Computed values

| formula | space group | case | method | remark | calculated band gap E_g [eV] | lab value |
|---|---|---|---|---|---|---|
| SiGe | Pmma | 1 + 1 superlattice | PBE0 | - | 1.3 | Si0.5Ge0.5 (alloy, amorphous): optical gap 1.43 eV (film, hydrogenated a-Si,Ge:H, about 50 at.% Ge, magnetron sputtered, Tauc plot) |
| Hg1 S1 Se1 Zn1 | No. 160 | superlattice, 1/1 stacking | LDA | - | 0.0 | - |
| nickel platinum palladium silicide NiPtPd2Si4 | No. 6 | superlattice, 1/1 stacking | GGA-PBE | - | 0.0 | - |
| CdHg2STe2 | P3m1 | - | RPBE | - | 0.0 | - |
| tungsten telluride WTe2 | - | nanosheet, bilayer, one layer rotated by 180°, Te directly above W | rev-vdW-DF2 | - | 1.0 | - |
| lithium silver antimonide Li2AgSb | No. 216 | - | GGA-PBE | doubtful: the gap is so narrow that the bands may be crossed or inverted | 0.1 | - |
| manganese bismuth telluride MnBi2Te4 | - | nanosheet, 2L, parallel orientation, Te eclipsing Te | LDA | - | 0.3 | - |
| IrPt intermetallic | No. 187 | superlattice, 3/3 stacking | SCAN | - | 0.0 | - |